Computed values

Crystal; Symmetry; Case; Method; Theoretical direct band gap [eV]
InBP2; Pmc21; on the lattice of GaBP2; M06-2X; 2.686